Simulation summary

Task: estimate the transition-state theory on rev-vdW-DF2//r2SCAN+rVV10 result for the reaction C4H9S* → C4H8 + SH* at a full inhibitor layer of butanethiol (bound by BuSH → C4H9S* + H*; 5.1 per nm²) on bare C54-TiSi2(001) (1.57 nm² cell) (remark: r2SCAN+rVV10 missed its lab check on layers' densities and losses; the slab has a lower form; with estimated vibrations).
Answer: forward Arrhenius activation energy at 250 °C 1.53 eV, decadic logarithm of the rate constant for the forward step in s⁻¹ at 250 °C -1.1 and log10 kr (reverse reaction, kr in s⁻¹) at 250 °C 7.9

Task: estimate the transition-state theory on r2SCAN+rVV10 result for the reaction C4H9S* → C4H8 + SH* at a full inhibitor layer of butanethiol (bound by BuSH → C4H9S* + ½ H2; 5.9 per nm²) on Cu(100) (clean surface) (A = 1.01 nm² per cell) (remark: this method missed its lab check on layers' densities and losses; with estimated vibrations).
Answer: forward Arrhenius activation energy at 250 °C 1.51 eV, log₁₀(Af/s⁻¹) at 250 °C 13.5, decadic logarithm of the rate constant for the forward step in s⁻¹ at 250 °C -1.1 and log10 kr (reverse reaction, kr in s⁻¹) at 250 °C 8.5

Q: What does transition-state theory on r2SCAN+rVV10 give for the reaction C2H5S2* + H* → ethanedithiol at a full inhibitor layer of 1,2-ethanedithiol (bound by ethanedithiol + OH* → C2H5S2* + H2O; 3.3 per nm²) on a-HfO2 with a surface OH coverage of 6.7 per nm² (A = 1.19 nm² per cell) (remark: this method missed its lab check on layers' densities and losses; one patch of a glass that a learned potential made)?
A: The forward Arrhenius activation energy at 250 °C is 0.72 eV, the log₁₀(Af/s⁻¹) at 250 °C is 13.7, the decadic logarithm of the rate constant for the forward step in s⁻¹ at 250 °C is 6.7, the log10 kr (reverse reaction, kr in s⁻¹) at 250 °C is 11.6, the EA (Arrhenius) for volatile product desorption at 250 °C is 1.08 eV and the log10 of the prefactor of desorption of the gaseous product in s⁻¹ at 250 °C is 17.1.

Q: What does transition-state theory on rev-vdW-DF2//r2SCAN+rVV10 give for the reaction C3H9OSi* + H* → C3H10OSi at a full inhibitor layer of (dimethylamino)trimethylsilane (bound by SiMe3(NMe2) + H* → SiC3H9* + C2H7N; 2.8 per nm²) on hydroxylated wz-ZnO(0001) slab with a bridging OH surface density of 5.6 nm⁻² (A = 1.44 nm² per cell) (remark: r2SCAN+rVV10 missed its lab check on layers' densities and losses; the polar slab has an unscreened field; the saddle may be that of another motion)?
A: The forward Arrhenius activation energy at 250 °C is 1.37 eV, the decadic logarithm of the rate constant for the forward step in s⁻¹ at 250 °C is 0.1 and the log10 kr (reverse reaction, kr in s⁻¹) at 250 °C is 9.3.

Q: What does transition-state theory on r2SCAN+rVV10 give for the reaction C6H11O* + H* → C6H12O at a full inhibitor layer of 3-hexyne (bound by hexyne + H* → C6H11*; 3.1 per nm²) on TiN(111) ending in a complete oxygen layer at the would-be nitrogen sites, with every third O atom bonded to H (A = 1.62 nm² per cell) (remark: this method missed its lab check on layers' densities and losses)?
A: The forward Arrhenius activation energy at 250 °C is 1.72 eV, the log₁₀(Af/s⁻¹) at 250 °C is 13.1, the decadic logarithm of the rate constant for the forward step in s⁻¹ at 250 °C is -3.4, the log10 kr (reverse reaction, kr in s⁻¹) at 250 °C is 11.8, the EA (Arrhenius) for volatile product desorption at 250 °C is 0.81 eV and the log10 of the prefactor of desorption of the gaseous product in s⁻¹ at 250 °C is 18.7.

Task: estimate the transition-state theory on r2SCAN+rVV10 result for the reaction C7H5O2* + H* → PhCOOH at a full inhibitor layer of benzoic acid (bound by PhCOOH + OH* → C7H5O2* + H2O; 3.4 per nm²) on a-SiO2 with a surface OH coverage of 4.1 per nm² (A = 1.45 nm² per cell) (remark: this method missed its lab check on layers' densities and losses; an unconfirmed saddle; one patch of a glass that a learned potential made; the slab has a lower form; with estimated vibrations).
Answer: forward Arrhenius activation energy at 250 °C 0.95 eV, log₁₀(Af/s⁻¹) at 250 °C 13.5, decadic logarithm of the rate constant for the forward step in s⁻¹ at 250 °C 4.4 and log10 kr (reverse reaction, kr in s⁻¹) at 250 °C 11.8

Task: estimate the transition-state theory on r2SCAN+rVV10 result for the reaction C6H15O3Si* → C6H14O3Si + H* at a full inhibitor layer of trimethoxy(propyl)silane (bound by Si(nPr)(OMe)3 → SiC6H15O3* + ½ H2; 1.9 per nm²) on Ru(0001) (clean surface) (A = 1.57 nm² per cell) (remark: this method missed its lab check on layers' densities and losses).
Answer: forward Arrhenius activation energy at 250 °C 0.58 eV, log₁₀(Af/s⁻¹) at 250 °C 13.3, decadic logarithm of the rate constant for the forward step in s⁻¹ at 250 °C 7.7, log10 kr (reverse reaction, kr in s⁻¹) at 250 °C 5.7, EA (Arrhenius) for volatile product desorption at 250 °C 2.14 eV and log10 of the prefactor of desorption of the gaseous product in s⁻¹ at 250 °C 21.7

Q: What does transition-state theory on rev-vdW-DF2//r2SCAN+rVV10 give for the reaction C4H9S* → C4H9* + S* at a full inhibitor layer of butanethiol (bound by BuSH → C4H9S* + H*; 3.6 per nm²) on pristine Si–Co–Si trilayer-terminated CoSi2(111) (A = 1.10 nm² per cell) (remark: r2SCAN+rVV10 missed its lab check on layers' densities and losses; with estimated vibrations)?
A: The forward Arrhenius activation energy at 250 °C is 1.36 eV and the decadic logarithm of the rate constant for the forward step in s⁻¹ at 250 °C is 0.5.

Task: estimate the transition-state theory on r2SCAN+rVV10 result for the reaction C8H20NSi* → CH2* + C7H18NSi* at a full inhibitor layer of (tert-butyl)(dimethylamino)dimethylsilane (bound by SiMe2(tBu)(NMe2) → SiC8H20N* + ½ H2; 2.0 per nm²) on W(110) (clean surface) (A = 1.48 nm² per cell) (remark: this method missed its lab check on layers' densities and losses; with estimated vibrations).
Answer: forward Arrhenius activation energy at 250 °C 0.35 eV, log₁₀(Af/s⁻¹) at 250 °C 13.1, decadic logarithm of the rate constant for the forward step in s⁻¹ at 250 °C 9.7 and log10 of the forward rate per site in s⁻¹ at 250 °C, ignoring the reverse reaction 9.7